Task: estimate the BEEF-vdW on rev-vdW-DF2 geometries result for an ordered monolayer of the thiol C11H25NS (R-SH → RS* + ½ H2, R = 11-aminoundecyl) on bare TiN(100) (4.48 molecules per nm², 2 per cell) (remark: this kind of calculation missed its lab check; such changes were mostly too negative).
Answer: change in work function on coating 1.29 eV

Task: estimate the B3LYP-D4/C-PCM with no outer waters result for the water-solvated [Ga(CH2N5)(CH3N5)(OH)2(H2O)] complex (trigonal bipyramidal, singlet, ligand bound by 2 ring N, protonated at ring N; ligand, in any protonation state: 5-aminotetrazolate).
Answer: O-H bond length of the most positive H 0.971 Å, zero-point energy 447.5 kJ/mol and coordination number of Ga 5

Task: estimate the r2SCAN with half a core hole result for an O atom (neighbours Ga at 1.85 Å (which has 4 O), Zn at 1.90 Å (4 O), Zn at 1.91 Å (4 O)) in amorphous In-Ga-Zn oxide (In:Ga:Zn = 1:3:2) (defect-free, quenched sample 6, 1 eV broadening, energy scale calibrated to ZnO's measured peak) (remark: such values missed their lab check; a learned potential made the glass).
Answer: peak energy of the O K-edge absorption (5th of 5 peaks) 546.9 eV

Task: estimate the harmonic transition-state theory on rev-vdW-DF2 result for CH3CHOH* → CH3CHO* + H* on Ni(111) (remark: this method missed its lab check on barriers).
Answer: log10 of the forward rate constant in s⁻¹ (200 °C) 8.1, log10 of the forward rate constant in s⁻¹ (300 °C) 9.0, log10 of the forward rate constant in s⁻¹ (400 °C) 9.7 and log10 of the backward rate constant in s⁻¹ (300 °C, per site at unit coverages) 3.9

Q: What does DD-PBE0 on HSE06 geometries give for an Ir interstitial (Ir_i) in quartz (O2Si) (#154) (charge 0, spin 1/2, about C1 symmetry, nucleus: Ir with 2 O at 1.97 to 2.11 Å and 1 Si at 2.25 Å, part of the defect and with the most spin)?
A: The net spin on the atom (in its Voronoi cell) is 0.910 electrons.

Task: estimate the harmonic transition-state theory on RPBE//rev-vdW-DF2 result for the reaction Ni(CH2CHCH2)(Cp)* → Ni(Cp)* + CH2CHCH2* on Si-terminated NiSi2(111) precovered with 2.6 N(CH3)2 per nm² (1.15 nm² cell) (remark: may be too fast, as any rise to the separated fragments isn't counted; the reactant is unbound in this method, so this means little).
Answer: log10 of the forward rate constant in s⁻¹ (200 °C) 10.4, log10 of the forward rate constant in s⁻¹ (300 °C) 11.0 and log10 of the forward rate constant in s⁻¹ (400 °C) 11.4

Q: What does HSE06 give for substitutional Ir on the Hf site (Ir_Hf) in m-HfO2 (charge -2, spin 1/2, about C1 symmetry, nucleus: Hf with 7 O at 2.04 to 2.30 Å, 3.59 Å from the atom with the most spin) (remark: hardly checked against measurements for such a metal; this charge is never the stable one; the isotropic part lacks core polarization)?
A: The principal ¹⁷⁷Hf hyperfine value (smallest in size) is 17.3 MHz, the principal ¹⁷⁷Hf hyperfine value (middle in size) is 17.3 MHz and the principal ¹⁷⁷Hf hyperfine value (largest in size) is 21.1 MHz.

Q: What does r2SCAN with half a core hole give for an O atom (neighbours Ga at 1.93 Å (which has 6 O), Ga at 1.94 Å (5 O), In at 2.04 Å (5 O)) in amorphous In-Ga oxide (In:Ga = 3:1) (defect-free, quenched sample 5, 1 eV broadening, energy scale calibrated to ZnO's measured peak) (remark: such values missed their lab check; a learned potential made the glass)?
A: The onset of the O K-edge absorption (where the cross-section reaches 0.25 Mb) is 531.89 eV, the centroid of the O K-edge absorption (over 528 to 548 eV) is 539.02 eV, the peak energy of the O K-edge absorption (1st of 2 peaks) is 534.6 eV and the peak energy of the O K-edge absorption (2nd of 2 peaks) is 540.0 eV.

Task: estimate the ωB97M-V//ωB97X-D3(BJ) result for the abstraction reaction Ni(TMEDA)Cl2 + F -> Ni(CH3N(CH3)CH2CHN(CH3)CH3)Cl2 + HF (gas phase) (tmeda: tetramethylethylenediamine) (remark: this method missed its lab check on activation energies; spin-contaminated; part of the path wasn't followed, so the barrier may be higher).
Answer: activation enthalpy at 298 K (from separated reactants, doublet path) -100.2 kJ/mol

Q: What does r2SCAN give for a Ga atom (bonded to 5 O; 2.53 Å from the defect) at interstitial H (charge +1; as a hydroxyl; nearest metals Ga at 2.4 Å, Ga at 2.5 Å, Ga at 2.9 Å, Ga at 3.0 Å and Ga at 3.0 Å) in amorphous gallium-zinc oxide (5:1 Ga:Zn) (remark: such values missed their lab check; a learned potential made the glass)?
A: The quadrupole coupling C_Q of ⁷¹Ga is -12.6 MHz and the field-gradient asymmetry η is 0.31.

Task: estimate the rev-vdW-DF2 result for an ordered monolayer of the thiol C10H5F17S (R-SH → RS* + ½ H2, R = 1H,1H,2H,2H-perfluorodecyl) on pristine tetragonal W2N (001), isostructural with β-Mo2N (coverage 3.64 molecules nm⁻², 2 per surface cell) (remark: not checked against measurements; the uncoated surface has a lower, rebuilt form).
Answer: reaction energy per molecule (from the uncoated surface and the gas, negative if favourable) -2.85 eV and reaction energy per area (from the uncoated surface and the gas, negative if favourable) -10.4 eV/nm²

Q: What does B3LYP-D4/C-PCM give for the first transition state in the aqueous oxidation of the Si-Si bond of SiHF2-SiH3 (a cluster model of silicon) by H2O2 with NH3 (3 further explicit waters, etchant at 1 mol/L, its parts already together, multistep oxidation; at this point: Si-O forms and H transfer)?
A: The Si-Si distance (bond to the leaving group) is 2.330 Å, the magnitude of the imaginary frequency is 730 cm-1, the Si-O distance (forming bond) is 2.648 Å and the angle between the forming bond and the bond to the leaving group is 73 degrees.